* hexagonal MgPt₂Ga (P6₃/mmc), neutral Ga-site vacancy, 32 atoms/cell: DFT-PBEsol near-Fermi-level density of states (DOS, window half-width ≈ 0.4 eV) 0.404 states/eV per atom
* cubic Sc₂Ir (Fd3̄m), substitutional Co on the Ir site, on 1 of 8 sublattice sites: TM near-Fermi-level density of states (DOS, window half-width ≈ 0.4 eV) 0.830 states/eV per atom